Simulation summary

[r2SCAN meta-GGA] CaNbO3 (Pnma, orthorhombic): clean-limit coherence length (r2SCAN) = 3171 nm, defect-free London length λL with the r2SCAN functional = 56 nm, twice the first moment of the Eliashberg function α²F(ω) in r2SCAN = 654 meV², ω_log = 34.1 meV
[r2SCAN meta-GGA] Sr3Mg7Ga4 (C2/m): clean-limit coherence length (r2SCAN) = 2655 nm, defect-free London length λL with the r2SCAN functional = 69 nm, twice the first moment of the Eliashberg function α²F(ω) in r2SCAN = 109 meV², α²F-weighted log-average phonon energy from r2SCAN = 13.5 meV
[r2SCAN meta-GGA] C3V2Zr2 (C2/m, monoclinic): clean-limit coherence length (r2SCAN) = 736 nm, defect-free London length λL with the r2SCAN functional = 82 nm, twice the first moment of the Eliashberg function α²F(ω) in r2SCAN = 615 meV², α²F-weighted log-average phonon energy from r2SCAN = 26.2 meV
[r2SCAN meta-GGA] Cu2Er3Ga3 (Cmcm, orthorhombic): clean-limit coherence length (r2SCAN) = 1701 nm, defect-free London length λL with the r2SCAN functional = 71 nm, twice the first moment of the Eliashberg function α²F(ω) in r2SCAN = 77 meV², α²F-weighted log-average phonon energy from r2SCAN = 11.6 meV
[r2SCAN meta-GGA] Ga3Sc2Zn3 (Pmmm, orthorhombic): clean-limit coherence length (r2SCAN) = 5878 nm, defect-free London length λL with the r2SCAN functional = 41 nm, λ × mean-squared phonon energy = 125.6 meV², α²F-weighted log-average phonon energy from r2SCAN = 15.7 meV
[r2SCAN meta-GGA] As3Hf2Si (P-4m2, tetragonal): clean-limit coherence length (r2SCAN) = 783 nm, defect-free London length λL with the r2SCAN functional = 61 nm, twice the first moment of the Eliashberg function α²F(ω) in r2SCAN = 174 meV², ω_log = 14.9 meV
[r2SCAN meta-GGA] CuRhZr (Cmcm, orthorhombic): clean-limit coherence length (r2SCAN) = 1059 nm, defect-free London length λL with the r2SCAN functional = 60 nm, twice the first moment of the Eliashberg function α²F(ω) in r2SCAN = 117 meV², α²F-weighted log-average phonon energy from r2SCAN = 14.6 meV, depairing critical current density in the clean limit = 2.65 MA/cm²
[r2SCAN meta-GGA] BN2Zr4 (Cmcm, orthorhombic): clean-limit coherence length (r2SCAN) = 2359 nm, defect-free London length λL with the r2SCAN functional = 80 nm, twice the first moment of the Eliashberg function α²F(ω) in r2SCAN = 482 meV², α²F-weighted log-average phonon energy from r2SCAN = 27.7 meV, depairing critical current density in the clean limit = 0.67 MA/cm²
[r2SCAN meta-GGA] GaRhTh (P-62m, hexagonal): clean-limit coherence length (r2SCAN) = 674 nm, defect-free London length λL with the r2SCAN functional = 71 nm, λ × mean-squared phonon energy = 79.7 meV², α²F-weighted log-average phonon energy from r2SCAN = 11.5 meV
[r2SCAN meta-GGA] Hf5N5O2 (C2/m, monoclinic): clean-limit coherence length (r2SCAN) = 2362 nm, defect-free London length λL with the r2SCAN functional = 77 nm, twice the first moment of the Eliashberg function α²F(ω) in r2SCAN = 783 meV², ω_log = 29.4 meV
[r2SCAN meta-GGA] AgCu4Hf (F-43m, cubic): clean-limit coherence length (r2SCAN) = 1137 nm, defect-free London length λL with the r2SCAN functional = 52 nm, twice the first moment of the Eliashberg function α²F(ω) in r2SCAN = 113 meV², α²F-weighted log-average phonon energy from r2SCAN = 14.3 meV
[r2SCAN meta-GGA] GeSc6Se5 (C2/m, monoclinic): clean-limit coherence length (r2SCAN) = 2894 nm, defect-free London length λL with the r2SCAN functional = 56 nm, twice the first moment of the Eliashberg function α²F(ω) in r2SCAN = 160 meV², α²F-weighted log-average phonon energy from r2SCAN = 18.4 meV